First-principles data

Y2Cu9Al8 (space group R-3m)
functional: r2SCAN meta-GGA
formation energy per atom: -0.4 eV per atom

Li3ScCl6 (space group C2/m)
functional: r2SCAN meta-GGA
formation energy per atom: -2.2 eV per atom

Li3AgO2 (space group Ibam)
functional: r2SCAN meta-GGA
formation energy per atom: -1.5 eV per atom

Ba2Mn3RuAs4 (space group C2/m)
functional: r2SCAN meta-GGA
formation energy per atom: -0.9 eV per atom

Fe2VAl (space group P4/mmm)
functional: r2SCAN meta-GGA
formation energy per atom: -0.2 eV per atom

VPd2Be2 (space group P4mm)
functional: r2SCAN meta-GGA
formation energy per atom: -0.4 eV per atom

perovskite rubidium calcium hydride
functional: r2SCAN meta-GGA
formation energy per atom: -0.5 eV per atom

Cu4Mn5F18 (space group P21/c)
functional: r2SCAN meta-GGA
formation energy per atom: -2.4 eV per atom

KBiP2S6 (space group Pc)
functional: r²SCAN+rVV10
formation energy per atom: -0.6 eV per atom

MnCoPt2 (space group P4/mmm)
functional: r2SCAN meta-GGA
formation energy per atom: -0.4 eV per atom

La2ScAlO6 (space group R-3)
functional: HSE06 hybrid DFT
formation energy per atom: -3.5 eV per atom

Ag2HgSnSe4 (space group Pmn2_1)
functional: DFT (PBE)
formation energy per atom: -0.2 eV per atom

TlCuTe2 (space group I-42d)
functional: r2SCAN meta-GGA
formation energy per atom: -0.2 eV per atom
experiment: TlCuTe2 (phase not stated): formation enthalpy -72.6 kJ/mol, or -0.188 eV/atom (298 K, EMF)

U5Si3C (space group P6_3/mcm)
functional: r2SCAN meta-GGA
formation energy per atom: -0.3 eV per atom

NaTlO2 (space group R-3m)
functional: r2SCAN meta-GGA
formation energy per atom: -1.2 eV per atom

NbI2Br3 (space group Pmmn)
functional: HSE06+D3
formation energy per atom: -0.6 eV per atom

NaLi2AlH6 (space group R-3)
functional: r2SCAN meta-GGA
formation energy per atom: -0.3 eV per atom

Ni2TlGe2 (space group I4/mmm)
functional: r²SCAN+rVV10
formation energy per atom: 0.1 eV per atom

Ge2SeS (space group Pmc2_1)
functional: HSEsol
formation energy per atom: -0.2 eV per atom

Sr2AgFeO6 (space group I4/m)
functional: r²SCAN+U
formation energy per atom: -1.8 eV per atom

V3S4 (trivanadium tetrasulfide) (space group C2/m)
functional: r²SCAN+rVV10
formation energy per atom: -1.3 eV per atom

GdIr2Pt3 (space group P6/mmm)
functional: r2SCAN meta-GGA
formation energy per atom: -0.5 eV per atom

MnPtSb (space group F-43m)
functional: DFT (PBE)
formation energy per atom: -0.3 eV per atom

Li2WO4 (space group Fd-3m)
functional: r²SCANh
formation energy per atom: -2.4 eV per atom
experiment: Li2WO4 (trigonal, R-3): formation enthalpy -1604 kJ/mol